[r2SCAN+rVV10] ordered Hf0.5Ti0.5N [P2/m], neutral missing Ti atom (site 2 of 2), relative to the pure elements, supercell of 24 atoms (remark: doubtful: it includes the strain energy of another functional's geometry): E_form = 2.38 eV
[DFT (r2SCAN)] B2Mo3 [P4/mbm], neutral H interstitial, 30-atom supercell: density of electronic states g(E) within roughly 0.4 eV on either side of the Fermi level = 0.484 states/eV per atom
[DFT-PBEsol] AgAu5, slab cut parallel to the (100) plane, slab thickness ca. 14 Å, Miller indices {111} referred to the underlying cubic lattice: vacuum work function = 4.98 eV
[PW91] HfNTi [Pmn21], (100) facet, slab thickness = 4.7 Å: surface energy σ = 2.46 J m-2
[r2SCAN+SOC] La4InSnGe4 [P4/m], neutral Ge vacancy, 30-atom cell: density of electronic states g(E) within roughly 0.4 eV on either side of the Fermi level = 0.468 states/eV per atom
[MACE-MPA-0 (machine-learned potential)] ordered Ta0.5Nb0.5As0.5P0.5 [Imm2], neutral missing Nb atom, relative to the pure elements, supercell of 36 atoms: E_form = 2.56 eV
[DFT (r2SCAN)] AgCoSn2 [Pmn21], (100) facet, slab thickness = 7.8 Å: density of electronic states g(E) within roughly 0.2 eV on either side of the Fermi level = 0.608 states/eV per atom
[DFT-PBE] ordered AlP0.4As0.6 [R3m], neutral antisite Al on the P sublattice (site 2 of 2), 70-atom supercell: average outward breathing displacement of the defect's nearest neighbours = 0.167 angstrom, largest host-atom relaxation distance = 0.186 angstrom
[WC] C7Si [P-43m]: highest zone-center phonon frequency of the computed cell = 1214 cm^-1, enthalpy of mixing ΔH_mix with respect to pure Fd-3m silicon and Fd-3m carbon = 401.6 meV atom⁻¹
[LAK] Ge5PbSi3Sn [Cm]: average volume per atom = 25.7 Å3/atom
[DFT-PBEsol] AlAu, slab cut parallel to the (001) plane, ~12 Å thick, outermost Al replaced by Ge: mean NN distance = 2.575 angstrom, vertical distance between the top and bottom atoms = 11.47 angstrom, minimum distance d_min from a substitution site to any atom in the rest of the slab = 2.637 angstrom
[rVV10] ordered Hf0.5Ti0.5Se2 [C2/m], 2D sheet, number of layers: 1: cleavage energy Ecl = 0.41 J m-2